wurtzite AlN [P63mc], Si on Al's site next to a vacancy of Al, charge 0, spin 1, about C1 symmetry, nucleus: N with 3 Al at 1.87 to 1.89 Å, with the most spin / r2SCAN on HSE06 geometries / quadrupolar coupling constant C_Q for nitrogen-14: 5.05 MHz / atomic spin population (Voronoi partitioning): 0.762 electrons